{"compound": "fresnoite-type V3Rb2O8", "system": "element: Na", "method": "r2SCAN+U", "mean binding energy of Na in the voids [eV]": 0.90, "mean voltage on filling with Na [V]": 0.90, "swelling on filling with Na [%]": 0.1, "Na atoms taken up per formula unit": 0.5}